{"compound": "molybdenum cluster (3 atoms) on SiO2 (α-cristobalite, (101) surface, 4.9 NH2 per nm²)", "system": "unreacted with the surface", "method": "rev-vdW-DF2", "remark": "the same calculation in r2SCAN+rVV10 missed its lab check; may include a change of the surface itself; rests on an intact structure that is metastable against reacting with the surface; the surface is metastable, as it has a lower form", "energy of the heaped or upright form less the flat-lying form [eV]": -0.35}
{"compound": "magnesium cluster (n = 4) on a bare TiN(111) substrate with an titanium-terminated surface", "system": "unreacted with the surface", "method": "r2SCAN+rVV10", "remark": "this method missed its lab check; the slab's magnetism may be an artefact", "energy of the heaped or upright form less the flat-lying form [eV]": 1.41}
{"compound": "5-atom Cu cluster on Si(100)-(2×1):Cl with one Cl on each dimer atom", "system": "unreacted with the surface", "method": "rev-vdW-DF2", "remark": "the same calculation in r2SCAN+rVV10 missed its lab check; an atom lies within the surface; rests on an intact structure that is metastable against reacting with the surface", "energy of the heaped or upright form less the flat-lying form [eV]": -0.15}